Formula & Case & Theory & Minimum H-Ni distance from the solute [Å] & Minimum H-Al distance from the solute [Å] & Bader charge on the H solute atom [e] & Voronoi volume of the H solute [Å^3] \\
\hline
H interstitial at the Σ5 (210)[001] symmetric tilt grain boundary in CsCl-type NiAl & lowest-energy site, one solute atom per 0.73 nm² & r²SCAN & 1.61 & 2.21 & -0.32 & 7.5 \\